Calculated properties

Calculations on an ordered substitutional alloy with Mg occupying 1/8 of the Al sites in AlN in P6₃mc, #186 (wurtzite, charge-neutral Al₇MgN₈ supercell, space group P3m1, uniaxial tension along [0001], other stress components relaxed) with DFT-r2SCAN (remark: on a coarse k-mesh that may miss the band edges) yield an E_LUMO − E_HOMO at the r²SCAN σ_max (0 in case of carrier doping by the impurity) of 0.00 eV.
With DFT-r2SCAN, we obtain for (100) cleavage with In replacing Si atoms at the fracture plane in cubic Si in Fd3̄m, #227 (1 In per 4 primitive in-plane unit cells (planar density 1.69 × 10¹⁴ cm⁻²), electrically neutral cell, fracture plane between layers initially 1.36 Å apart) (remark: on a k-mesh that may miss the band edges) a calculated band gap at a rigid opening of 0.25 Å of 0.00 eV, a calculated band gap at a rigid opening of 0.45 Å of 0.00 eV, a calculated band gap at a rigid opening of 0.65 Å of 0.00 eV, a calculated band gap at a rigid opening of 0.9 Å of 0.00 eV, a calculated band gap at a rigid opening of 1.4 Å of 0.00 eV and a calculated band gap at a rigid opening of 2.2 Å of 0.00 eV.